Within HISS, an O vacancy with extra NH, near the a-SiO2/a-InGaZnO4 interface (0.3 angstroms inside the SiO2 (amorphous) from interface 1) (remark: one site in one model; not checked against measurements) is found to have an energy released on binding a free NH radical (positive if bound), charge 0 throughout of 6.12 eV and a binding energy with respect to the gas-phase NH radical (positive when bound) for E_F at the conduction band edge of amorphous InGaZnO4 of 6.12 eV.
Within r²SCAN, V_O with NH added near the interface between amorphous Al2O3 and β-Ga2O3(-201) (1.1 angstroms inside the Al2O3 (amorphous) from interface 1) (remark: one site in one model; a lower structure may be missing; the passivant doesn't stay bonded at the defect; its depth differs with its charge; not checked against measurements) is found to have an energy released on binding a free NH radical (positive if bound), charge +2 throughout of 2.85 eV and a binding energy (positive if bound) relative to a free NH radical (Fermi level at the VBM of β-Ga2O3) of 2.85 eV.
Within HSE06, a regular Si-Si bond with added NH near the interface of SiO2 on Si0.75Ge0.25(001) strained to Si (d_int = 1.6 Å (in Si0.75Ge0.25, from interface #1)) (remark: one site in one model; a lower structure may be missing; not checked against measurements) is found to have an energy released on binding a free NH radical (positive if bound), charge 0 throughout of 4.65 eV, an E_b (positive = bound) vs. free NH radical, E_F = E_VBM of Si0.75Ge0.25 of 4.65 eV, a NH binding energy vs. the free radical, positive when bound, E_F at Si0.75Ge0.25 mid-gap of 4.65 eV and a NH dissociation energy to the free NH radical, Fermi level at the conduction-band edge of Si0.75Ge0.25 of 4.65 eV.